DFT-r2SCAN predicts that Al on Si's site at the C core of the 30° Shockley partial in SiC (F-43m) (Burgers vector 1/6⟨112⟩, line along ⟨110⟩, glide plane (111), core structure: glide set, with its core atoms paired along the line, one defect per 12.3 Å of line) (remark: this method missed its lab check in Si) has a defect–dislocation interaction energy at defect charge q = -1, with attraction counted as positive of 0.41 eV. DFT-r2SCAN gives O substituting for Si at an undissociated screw dislocation in Si (Fd-3m, no. 227) (Burgers vector 1/2⟨110⟩, line along ⟨110⟩, core structure: glide set, reconstructed with a double period, one defect per 15.4 Å of line) (remark: this method missed its lab check) a defect–dislocation interaction energy at defect charge q = 0, with attraction counted as positive of 2.38 eV.